DFT results

PF3* → PF2* + F* on Rh(211) was studied in harmonic transition-state theory on optB88-vdW//rev-vdW-DF2 (remark: the same calculation in rev-vdW-DF2 missed its lab check on barriers), where its log₁₀ of the forward rate constant k_f (s⁻¹) at 200 °C equals 5.5, its log₁₀ of the forward rate constant k_f (s⁻¹) at 300 °C equals 6.7, its log₁₀ of the forward rate constant k_f (s⁻¹) at 400 °C equals 7.6, its log10 of the site-normalized backward rate constant in s⁻¹ at unit coverages, 300 °C equals 5.4 and its log10 of the reactive sticking probability at 300 °C equals 0.0.
Within DD-r2SCAN, an oxygen divacancy in InGaZnO4 (indium gallium zinc oxide) (space group P2/m, No. 10) (ordered cations, at the O sites with nearest neighbours 2 Ga + 2 Zn (d_avg = 1.99 Å) and 2 Ga + 2 Zn (d_avg = 1.99 Å), spin moment 1 μB in the +1 charge state and 0 μB in the 0 charge state, with the +1 state in a metastable geometry) (remark: one charge is never the lowest (negative U); such barriers missed their lab check, and real ones can be far lower) is found to have a classical barrier for electron capture at charge state +1 (configuration-coordinate diagram) of 0.00 eV, a Marcus barrier for electron capture in charge state +1 of 0.00 eV, a classical barrier for hole capture at charge state 0 (configuration-coordinate diagram) of 0.94 eV and a Marcus barrier for valence-band hole capture by the 0 charge state of 0.75 eV.
Within r2SCAN+rVV10, a surface Ni atom (bonded to 6 Al and 4 Ni, and to Ga of the adsorbate; 0.2 Å below the adsorbate-free surface's top heavy atom; one of 2 alike) beside reacted GaMe3 (split into C2H6Ga (on Ni) and CH3 (on Al and Ni)) on NiAl(110) (clean surface) (surface coverage 1.08 nm⁻²) (remark: other products may be lower) is found to have a shortest Ni–Al bond length of 2.39 angstrom, a longest Ni–Al bond of 2.50 angstrom, a smallest bond length d(Ni–Ni) of 2.74 angstrom, a max. Ni-Ni bond distance of 2.93 angstrom and a bond length between surface Ni and adsorbate Ga of 2.54 angstrom.
La-substituted wurtzite ZnO (cation-site fraction 8.33%) with compensating cation vacancies (cation-site fraction 4.17%) (zero pressure, one Zn42La4O48 SQS) was studied in r²SCAN (remark: not checked against measurements), where its κ_⊥ (static, perpendicular to c, fixed strain) equals 12.21 and its static dielectric constant parallel to c at constant strain, ε_∥^S equals 11.10.
Within transition-state theory on r2SCAN+rVV10, the reaction O-[C4H12NSi]* + Hf(NMe2)4 → O-Hf(NMe2)3* + [C4H12NSi]NMe2 (Hf(NMe2)4 = tetrakis(dimethylamido)hafnium) at a full inhibitor layer of bis(dimethylamino)dimethylsilane (bound by SiMe2(NMe2)2 + H* → SiC4H12N* + C2H7N; 2.0 per nm²), less one molecule per cell, on β-Si3N4(0001) with 6.0 OH and 6.0 NH per nm² (1.50 nm² cell, gas at 10 Pa) (remark: not checked against measurements; a structure isn't fully relaxed; an upper limit; from a constrained structure, not a true saddle; the final products' energy is unknown; the slab has a lower form; the true top may be higher; with estimated vibrations) is found to have a common logarithm of the net per-site reaction rate in s⁻¹ at 150 °C, competition from other reactions ignored of -13.6, a common logarithm of the net per-site reaction rate in s⁻¹ at 250 °C, competition from other reactions ignored of -11.8 and a common logarithm of the net per-site reaction rate in s⁻¹ at 350 °C, competition from other reactions ignored of -10.6.
Ce-substituted Hf0.25Zr0.75O2 (monoclinic, P21/c) with a Ce cation fraction of 3.12% (zero pressure, one Zr24Hf7CeO64 SQS) was studied in DFT-LDA, where its shortest axis of the pseudocubic unit cell equals 5.091 angstrom, its middle pseudocubic lattice parameter equals 5.183 angstrom and its maximum pseudocubic lattice parameter equals 5.244 angstrom.
Within ωB97M-V//ωB97X-D3(BJ), the gas-phase dissociation RhCp(cod)⁺ → RhCp⁺ + cod (cod: 1,5-cyclooctadiene) (remark: not checked against measurements) is found to have an energy of dissociation at 0 K of 3.44 eV.
Within scalar-relativistic PBE0, the Ar–Zr pair (neutral atoms, isolated) (pair energy minus the sum of the isolated-atom energies, lowest state found) (remark: not checked against measurements) is found to have an interatomic potential at 1.2 Å of 60.67 eV, an interatomic potential at 1.3 Å of 41.51 eV, an interatomic potential at 1.4 Å of 28.71 eV, an interatomic potential at 1.5 Å of 19.94 eV, an interatomic potential at 1.6 Å of 13.81 eV and an interatomic potential at 1.8 Å of 6.442 eV.
ZrO2:La (6.25 cat%) in the monoclinic P21/c phase with compensating V_O on 1.56% of sites (epitaxially strained to the (111) plane of the polar phase at +3% biaxial strain, in its own lowest-energy orientation, single Zr30La2O63 SQS) was studied in r2SCAN+rVV10, where its mean Bader charge on La atoms equals 2.14 e, its mean Bader charge on Zr atoms equals 2.67 e and its mean Bader charge on O atoms equals -1.34 e.
Within r2SCAN+rVV10, a lone Ru adatom on the Ga-alloyed Ta(110) surface, with Ga in 25% of top-layer sites (remark: the added element's arrangement is assumed) is found to have an adatom–surface-atom exchange energy of -0.812 eV.
oxygen vacancy (V_O) close to the interface between amorphous SiO2 and amorphous InGaZnO4 (0.7 Å into the amorphous InGaZnO4 from interface 2, total charge +1, reaction: H in the O vacancy → the vacancy + H on a nearby anion) was studied in r²SCAN (remark: one path at one site in one model; the reactants have a lower arrangement; the products have a lower arrangement; only H's modes are counted; not checked against measurements), where its vibrational zero-point term in the forward activation barrier for ¹H equals -0.086 eV, its ZPE correction to the forward barrier (D) equals -0.061 eV, its ZPVE correction to the reverse reaction barrier with H equals -0.168 eV, its zero-point energy correction to the reverse barrier for deuterium equals -0.119 eV, its reaction-energy shift from zero-point motion for ¹H equals 0.083 eV and its ZPE correction to the reaction energy (D) equals 0.059 eV.
Within r²SCAN, interstitial H atom in the vicinity of the a-HfO2/a-In3GaZn2O8 interface (3.0 Å into the amorphous In3GaZn2O8 from interface 1, bonded to 1 O at charge +1, bonded to 2 O at charge -1, Fermi level at the VBM of amorphous In3GaZn2O8, against H2 molecules) (remark: one site in one model; not checked against measurements) is found to have a defect formation energy in charge state +1 of -1.87 eV.